Formula	Space group	Theory	Remark	Heat of formation [eV/atom]
Al3As2Sb	P3m1, No. 156	DFT (r2SCAN)	-	-0.47
CuMoZr2	P4/mmm, No. 123	MACE-MPA-0 (machine-learned potential)	-	-0.11
Au2CdSe3SiTe	Cm, No. 8	TPSS	doubtful: it includes the strain energy of another functional's geometry	-0.14
CuIr4Ta3	Pmmm, No. 47	r2SCAN+SOC	-	-0.50
ordered Cd0.4Zn0.6Te	I-4m2, No. 119	DFT (PBEsol)	-	-0.38
AuCuPt2	P4/mmm, No. 123	MACE-MPA-0 (machine-learned potential)	-	-0.03
BeCd3Te5Zn	R3m, No. 160	DFT (PBEsol)	-	-0.32
GaPtSi	F-43m, No. 216	SG4	-	-0.56
BaRuCdH6	Cm	rev-vdW-DF2	-	-0.26
Ti2TaWN4	I4/mmm	DFT (LDA)	doubtful: it includes the strain energy of another functional's geometry	-1.51
InNi2Zn	P6_3/mmc, No. 194	DFT (PBEsol)	-	-0.18
InGaAl2N4	P-42m	PET-MAD-S 1.6 (machine-learned potential)	-	-0.96
Bi3SbSe2Te4	Pm	r2SCAN+rVV10	doubtful: it includes the strain energy of another functional's geometry	-0.30
Cu2Ga2Y	I4/mmm, No. 139	N12	-	-0.46
La2SiZn	Fm-3m, No. 225	DFT (r2SCAN)	-	-0.49
Al5GaN5Sb	R3, No. 146	PET-OMAD-S (machine-learned potential)	-	-0.75
CdLi2S3SeSn	Cm, No. 8	DFT (r2SCAN)	-	-1.00
GeTiZr	I4/mmm, No. 139	MS-PBEl	-	-0.79
CCr4N3Ti4	I4mm, No. 107	DFT (PBEsol)	-	-1.10
Ba4Po3S	Pm-3m, No. 221	r2SCAN+D3(BJ)-ATM	-	-1.95
PbAlBHfSe6	R3	hybrid DFT (HSE06)	-	-0.73
CrH6Na3	R-3, No. 148	revTPSS	doubtful: it includes the strain energy of another functional's geometry	-0.18
Be2F5Rb	C2, No. 5	optB88-vdW	doubtful: it includes the strain energy of another functional's geometry	-3.42
CSi3Sn2	Imm2, No. 44	hybrid DFT (HSE06)	-	0.53
InLiS2	R-3m, No. 166	LAK	-	-1.15
uzonite (As4S5)	-	PBEsol+D3(BJ)	doubtful: it includes the strain energy of another functional's geometry	-0.14
At3Ba4H4I	I4mm, No. 107	optB88-vdW	-	-1.41
Al3Hg3O2SSb3	Cm, No. 8	DFT (r2SCAN)	-	-0.55
GeNiPd	P4/nmm, No. 129	DFT (LDA)	-	-0.52
NiCu2Al4	I4/mmm	hybrid DFT (HSE06)	doubtful: it includes the strain energy of another functional's geometry	-0.30
As2Au2Y	P-3m1, No. 164	DFT (PBEsol)	-	-0.57
As2Bi6La3Sb	C2/m, No. 12	DFT (r2SCAN)	-	-0.61